- CdHg$_3$Se$_3$Te in R3m, As$_\text{Te}$ defect, 1/4 substitution: LDA (remark: doubtful) net spin moment of the cell 0.001 μB, largest spin moment on one atom 0.000 μB
- SbTaO4 in Pnna, N substituting for O (2-fold site), 6.25% N: r2SCAN net spin moment of the cell 1 μB, largest spin moment on one atom 0.691 μB
- Rb$_2$Ag$_2$HfS$_4$ in C222, Sr$_\text{Rb}$ defect, 1/8 substitution: HSE06 (remark: doubtful) net spin moment of the cell 0.500 μB, largest spin moment on one atom 0.032 μB
- Li2ZnGeS4 in Pc, Bi substituting for Ge, 1 in 4: LDA net spin moment of the cell 1 μB, largest spin moment on one atom 0.119 μB
- K2TiSnO6 in P4mm, As substituting for Sn, 1 in 4: HISS net spin moment of the cell 7 μB, largest spin moment on one atom 0.576 μB
- Y2CrMnO6 in P21/c, neutral Mn-on-Y antisite, 40-atom cell: r2SCAN (remark: not the ground state) net spin moment of the cell 32 μB, largest spin moment on one atom 4.305 μB
- Sn$_7$Si$_9$ in Cm, V$_\text{Si}^{0}$ defect (site 4 of 9), 48-atom supercell: PBEsol (remark: doubtful: a label or description may not fit the structure that was computed) net spin moment of the cell 0.381 μB, largest spin moment on one atom 0.048 μB
- chalcopyrite CuGaS2 in I-42d, Sc substituting for Cu, 1 in 10: r2SCAN+rVV10 (remark: doubtful) net spin moment of the cell 1.926 μB